bixbyite In2O3 (Ia-3), interstitial N, in its lowest form at each charge; hybrid DFT (HSE06) (remark: not checked against measurements); defect relaxation volume in charge state +3 at E$_F$ = E$_{VBM}$ 17.8 Å3; V$_{rel}$ (q = +3, E$_F$ = CBM) 35.6 Å3; min. slope of formation energy vs. (001) biaxial tensile strain across orientational variants of the defect, q = +3, E$_F$ = VBM -238 meV/%; largest (most positive) strain derivative of the formation energy among defect orientations, (001) biaxial tension, charge state +3, Fermi level at the valence band maximum -148 meV/%; strain sensitivity of the defect formation energy under [110] uniaxial tensile stress, signed minimum over orientations (q = +3, Fermi level at VBM) -80 meV/%; strain coefficient of the formation energy (tension positive) for uniaxial loading along [110] with free lateral relaxation, most positive over orientations, charge +3, Fermi level at E$_V$ -36 meV/%
CMo$_2$ (Pbcn), V_C–H complex, H next to 6 Mo; DFT (r2SCAN) (remark: rough, from a coarse k-mesh); Ω$_{rel}$ -3.0 Å3
zinc-blende GaAs (F-43m), As on Ga's site next to interstitial H, in its lowest form at each charge; DD-r2SCAN; defect relaxation volume in charge state +1 at E$_F$ = E$_{VBM}$ 12.4 Å3; V$_{rel}$ (q = +1, E$_F$ = CBM) 30.6 Å3; change in formation energy per unit tensile biaxial strain in the (001) plane for charge state +1 with the Fermi level at the valence band maximum -67 meV/%; strain sensitivity of the defect formation energy under [110] uniaxial tensile stress, signed minimum over orientations (q = +1, Fermi level at VBM) -59 meV/%; strain coefficient of the formation energy (tension positive) for uniaxial loading along [110] with free lateral relaxation, most positive over orientations, charge +1, Fermi level at E$_V$ -6 meV/%
diamond cubic Si (Fd$\bar{3}$m), Al substitutional complexed with a C substitutional, in its lowest form at each charge; hybrid DFT (HSE06); defect relaxation volume in charge state -1 at E$_F$ = E$_{VBM}$ -20.7 Å3; V$_{rel}$ (q = -1, E$_F$ = CBM) -17.8 Å3; change in formation energy per unit tensile biaxial strain in the (001) plane for charge state -1 with the Fermi level at the valence band maximum 159 meV/%; strain sensitivity of the defect formation energy under [110] uniaxial tensile stress, signed minimum over orientations (q = -1, Fermi level at VBM) 70 meV/%; strain coefficient of the formation energy (tension positive) for uniaxial loading along [110] with free lateral relaxation, most positive over orientations, charge -1, Fermi level at E$_V$ 78 meV/%
wurtzite AlN, substitutional C impurity at the N site complexed with a substitutional Ge impurity at the Al site, in its lowest form at each charge; hybrid DFT (HSE06) (remark: not checked against measurements); defect relaxation volume in charge state -2 at E$_F$ = E$_{VBM}$ 12.4 Å3; V$_{rel}$ (q = -2, E$_F$ = CBM) -1.6 Å3; change in formation energy per unit tensile biaxial strain in the (001) plane for charge state -2 with the Fermi level at the valence band maximum -350 meV/%; strain sensitivity of the defect formation energy under [100] uniaxial tensile stress, signed minimum over orientations (q = -2, Fermi level at VBM) -138 meV/%; strain coefficient of the formation energy (tension positive) for uniaxial loading along [100] with free lateral relaxation, most positive over orientations, charge -2, Fermi level at E$_V$ -117 meV/%
cubic O$_3$Sc$_2$, interstitial C, in the lowest form on its migration path; DFT (r2SCAN) (remark: a rival form or path lies close; not checked against measurements); defect relaxation volume in charge state +4 at E$_F$ = E$_{VBM}$ 17.0 Å3; V$_{rel}$ (q = +4, E$_F$ = CBM) 22.3 Å3
θ-CuAl2 (I4/mcm), Cr on Al's site; DFT (r2SCAN) (remark: not checked against measurements); Ω$_{rel}$ -0.9 Å3; local magnetic moment on the solute atom 3.5 Bohr magnetons; ΔM$_{tot}$ (defective minus pristine cell) 3.6 Bohr magnetons; formation energy sensitivity to equibiaxial tensile strain in the (001) plane, ∂E$_{form}$/∂ε -22 meV/%; slope of defect formation energy vs. axial tensile strain, uniaxial stress in the [100] direction -7 meV/%
GaInO$_4$Zn (P2/m), substitutional Li impurity at the Zn site complexed with a substitutional Sn impurity at the Ga site, with its cations ordered, in its lowest form at each charge; hybrid DFT (HSE06) (remark: not checked against measurements); Ω$_{rel}$ at q = 0 5.2 Å3; dE_f/dε for biaxial strain in the (001) plane, tension positive, q = 0 -47 meV/%; strain derivative of the defect formation energy under uniaxial tension along [100], charge state 0 -17 meV/%
beta-N$_4$Si$_3$ (P6$_3$/m), interstitial Ar, in the lowest form on its migration path; DFT-PBEsol (remark: not checked against measurements); Ω$_{rel}$ at q = 0 4.8 Å3
ordered Hf$_{0.5}$Zr$_{0.5}$O$_2$ (Pc), substitutional N impurity at the O site complexed with a substitutional Si impurity at the Hf site, an ordered alloy, in its lowest form at each charge; hybrid DFT (HSE06) (remark: not checked against measurements); defect relaxation volume in charge state -1 at E$_F$ = E$_{VBM}$ 8.0 Å3; V$_{rel}$ (q = -1, E$_F$ = CBM) 6.3 Å3; change in formation energy per unit tensile biaxial strain in the (001) plane for charge state -1 with the Fermi level at the valence band maximum -137 meV/%; ∂E$_{form}$/∂ε for [100] uniaxial loading with free lateral relaxation, tensile strain positive, charge -1, Fermi energy at the VBM -37 meV/%
Mo3Si (Pm-3n), Ge on Si's site; DFT (r2SCAN); relaxation volume in a 216-site supercell 1.8 Å3; distance from the point-defect atom to the closest molybdenum atom 2.75 Å; Bader net charge of the germanium atom forming the defect -0.65 e
wurtzite GaN (P6$_3$mc), substitutional As impurity at the N site complexed with a substitutional B impurity at the Ga site, in its lowest form at each charge; DD-r2SCAN (remark: not checked against measurements); Ω$_{rel}$ at q = 0 4.6 Å3; dE_f/dε for biaxial strain in the (001) plane, tension positive, q = 0 -95 meV/%; rate of change of the formation energy with uniaxial-stress tensile strain along [100], q = 0, lowest value over orientations -51 meV/%; maximum ∂E$_{form}$/∂ε over orientations, uniaxial tension along [100] with lateral relaxation, charge state 0 7 meV/%
c-BN, substitutional O impurity at the N site complexed with interstitial H, in its lowest form at each charge; DFT (r2SCAN) (remark: the pair may not be bound; not checked against measurements); defect relaxation volume in charge state +2 at E$_F$ = E$_{VBM}$ 5.3 Å3; V$_{rel}$ (q = +2, E$_F$ = CBM) 6.4 Å3; min. slope of formation energy vs. (001) biaxial tensile strain across orientational variants of the defect, q = +2, E$_F$ = VBM -217 meV/%; largest (most positive) strain derivative of the formation energy among defect orientations, (001) biaxial tension, charge state +2, Fermi level at the valence band maximum -176 meV/%; strain sensitivity of the defect formation energy under [110] uniaxial tensile stress, signed minimum over orientations (q = +2, Fermi level at VBM) -182 meV/%; strain coefficient of the formation energy (tension positive) for uniaxial loading along [110] with free lateral relaxation, most positive over orientations, charge +2, Fermi level at E$_V$ -37 meV/%
low quartz (O$_2$Si), substitutional B impurity at the Si site complexed with interstitial H, in its lowest form at each charge; hybrid DFT (HSE06) (remark: not checked against measurements); defect relaxation volume in charge state +1 at E$_F$ = E$_{VBM}$ -14.7 Å3; V$_{rel}$ (q = +1, E$_F$ = CBM) 2.1 Å3
4H-CSi (P6$_3$mc), interstitial B, in the lowest form on its migration path; DFT-PBEsol (remark: not checked against measurements); defect relaxation volume in charge state +1 at E$_F$ = E$_{VBM}$ 2.7 Å3; V$_{rel}$ (q = +1, E$_F$ = CBM) 2.9 Å3
β-Ga2O3 (C2/m), C on O's site next to Mg on Ga's site, in its lowest form at each charge; hybrid DFT (HSE06) (remark: the pair may not be bound; not checked against measurements); defect relaxation volume in charge state -2 at E$_F$ = E$_{VBM}$ 13.5 Å3; V$_{rel}$ (q = -2, E$_F$ = CBM) -1.3 Å3
rutile SnO2 (P42/mnm), Si on Sn's site, in its lowest form at each charge; HSEsol (remark: not checked against measurements); Ω$_{rel}$ at q = 0 -13.6 Å3; dE_f/dε for biaxial strain in the (001) plane, tension positive, q = 0 173 meV/%; strain derivative of the defect formation energy under uniaxial tension along [100], charge state 0 34 meV/%
sapphire (Al$_2$O$_3$), substitutional N impurity at the O site complexed with interstitial H, in its lowest form at each charge; DFT (r2SCAN) (remark: not checked against measurements); defect relaxation volume in charge state +1 at E$_F$ = E$_{VBM}$ 4.6 Å3; V$_{rel}$ (q = +1, E$_F$ = CBM) 12.6 Å3
diamond-cubic Ge (Fd-3m), vacancy of Ge next to interstitial O, in its lowest form at each charge; hybrid DFT (HSE06); defect relaxation volume in charge state -2 at E$_F$ = E$_{VBM}$ -8.0 Å3; V$_{rel}$ (q = -2, E$_F$ = CBM) -24.4 Å3; min. slope of formation energy vs. (001) biaxial tensile strain across orientational variants of the defect, q = -2, E$_F$ = VBM -4 meV/%; largest (most positive) strain derivative of the formation energy among defect orientations, (001) biaxial tension, charge state -2, Fermi level at the valence band maximum 149 meV/%; strain sensitivity of the defect formation energy under [110] uniaxial tensile stress, signed minimum over orientations (q = -2, Fermi level at VBM) -4 meV/%; strain coefficient of the formation energy (tension positive) for uniaxial loading along [110] with free lateral relaxation, most positive over orientations, charge -2, Fermi level at E$_V$ 149 meV/%
wurtzite ZnO (P63mc), Fe on Zn's site, in its lowest form at each charge; DFT (r2SCAN) (remark: not checked against measurements); defect relaxation volume in charge state +1 at E$_F$ = E$_{VBM}$ 2.4 Å3; V$_{rel}$ (q = +1, E$_F$ = CBM) 4.0 Å3; change in formation energy per unit tensile biaxial strain in the (001) plane for charge state +1 with the Fermi level at the valence band maximum -36 meV/%; ∂E$_{form}$/∂ε for [100] uniaxial loading with free lateral relaxation, tensile strain positive, charge +1, Fermi energy at the VBM -9 meV/%
fcc Ag, Mo substitutional; RPBE (remark: the same calculation in PBEsol missed its lab check); Ω$_{rel}$ -0.4 Å3; formation energy sensitivity to equibiaxial tensile strain in the (111) plane, ∂E$_{form}$/∂ε 2 meV/%; slope of defect formation energy vs. axial tensile strain, uniaxial stress in the [100] direction 0 meV/%
C54 TiSi2 (Fddd), Fe on Ti's site; DFT (r2SCAN) (remark: not checked against measurements); Ω$_{rel}$ -6.5 Å3; local magnetic moment on the solute atom 2.0 Bohr magnetons; ΔM$_{tot}$ (defective minus pristine cell) 1.5 Bohr magnetons; formation energy sensitivity to equibiaxial tensile strain in the (001) plane, ∂E$_{form}$/∂ε 103 meV/%; slope of defect formation energy vs. axial tensile strain, uniaxial stress in the [100] direction 60 meV/%
HfO2 (Pca21), C on O's site next to a vacancy of O, in its lowest form at each charge; DD-r2SCAN (remark: not checked against measurements); defect relaxation volume in charge state -4 at E$_F$ = E$_{VBM}$ 11.3 Å3; V$_{rel}$ (q = -4, E$_F$ = CBM) 4.1 Å3; change in formation energy per unit tensile biaxial strain in the (001) plane for charge state -4 with the Fermi level at the valence band maximum -129 meV/%; ∂E$_{form}$/∂ε for [100] uniaxial loading with free lateral relaxation, tensile strain positive, charge -4, Fermi energy at the VBM 103 meV/%
bcc Mo, Mn–vacancy pair, in the lowest form on its migration path; DFT-PBEsol (remark: a rival form or path lies close; this method missed its lab check); Ω$_{rel}$ -9.2 Å3
B1 MgO, substitutional F impurity at the O site complexed with interstitial H, in its lowest form at each charge; DD-r2SCAN (remark: not checked against measurements); Ω$_{rel}$ at q = 0 10.8 Å3; dE_f/dε for biaxial strain in the (001) plane, tension positive, q = 0 -171 meV/%; rate of change of the formation energy with uniaxial-stress tensile strain along [110], q = 0, lowest value over orientations -118 meV/%; maximum ∂E$_{form}$/∂ε over orientations, uniaxial tension along [110] with lateral relaxation, charge state 0 -42 meV/%
Si$_3$W$_5$ (I4/mcm), W on the Si site, the 8h Si site; DFT (r2SCAN); relaxation volume in a 192-site supercell 6.4 Å3; distance from the point-defect atom to the closest tungsten atom 2.55 Å; off-centre displacement of the W defect atom from its site 0.15 Å; Bader net charge of the tungsten atom forming the defect 0.00 e
tetragonal GeO$_2$, substitutional Ni impurity at the Ge site, in its lowest form at each charge; DD-r2SCAN (remark: not checked against measurements); Ω$_{rel}$ at q = 0 -2.1 Å3; dE_f/dε for biaxial strain in the (001) plane, tension positive, q = 0 50 meV/%; strain derivative of the defect formation energy under uniaxial tension along [100], charge state 0 13 meV/%
Si$_2$Zr (Cmcm), Si on the Zr site; DFT (r2SCAN); relaxation volume in a 216-site supercell 1.5 Å3; distance from the point-defect atom to the closest silicon atom 2.41 Å; off-centre displacement of the Si defect atom from its site 0.61 Å; Bader net charge of the silicon atom forming the defect 0.05 e
C (Fd$\bar{3}$m), Tc substitutional, in its lowest form at each charge; DD-r2SCAN; Ω$_{rel}$ at q = 0 13.2 Å3; lowest (most negative or least positive) strain derivative of the formation energy among defect orientations, (001) biaxial tension, q = 0 -714 meV/%; upper bound over defect orientations of the formation energy change per unit tensile biaxial strain in the (001) plane, defect charge 0 -639 meV/%; rate of change of the formation energy with uniaxial-stress tensile strain along [110], q = 0, lowest value over orientations -353 meV/%; maximum ∂E$_{form}$/∂ε over orientations, uniaxial tension along [110] with lateral relaxation, charge state 0 -316 meV/%
anatase TiO2 (I41/amd), interstitial Si, in the lowest form on its migration path; DFT-PBEsol (remark: not checked against measurements); defect relaxation volume in charge state +4 at E$_F$ = E$_{VBM}$ 14.4 Å3; V$_{rel}$ (q = +4, E$_F$ = CBM) 9.6 Å3
Al$_3$Ni$_2$ (P$\bar{3}$m1), V_Al–H complex, the lowest of the inequivalent Al sites, H next to 1 Ni; DFT (r2SCAN) (remark: rough, from a coarse k-mesh); Ω$_{rel}$ -2.6 Å3
rock salt CTa (Fm$\bar{3}$m), substitutional Mg impurity at the Ta site; DFT-PBEsol (remark: not checked against measurements); Ω$_{rel}$ -0.2 Å3; formation energy sensitivity to equibiaxial tensile strain in the (001) plane, ∂E$_{form}$/∂ε 7 meV/%; slope of defect formation energy vs. axial tensile strain, uniaxial stress in the [100] direction 3 meV/%